{"compound": "bare m-HfO2(-111) surface", "system": "F atom (in F5W; bonded to W, and to Hf of the surface; F-W 1.98 Å, F-surface Hf 2.17 Å) of the adsorbed product of the step WF6 → WF5* + F*, θ = 0.76 nm⁻²", "method": "r2SCAN+rVV10", "remark": "the product may have lower forms", "Δz above the uppermost heavy atom of the adsorbate-free surface [Å]": 1.0}
{"compound": "clean amorphous Al2O3 surface", "system": "F atom (in F5W; bonded to W, and to Al of the surface; F-W 2.00 Å, F-surface Al 1.99 Å) of reacted WF6 (split into F5W (on Al and O) and F (on Al)), θ = 0.90 nm⁻²", "method": "r2SCAN+rVV10", "remark": "one small patch, and a learned potential made the glass; other products may be lower", "Δz above the uppermost heavy atom of the adsorbate-free surface [Å]": 1.0}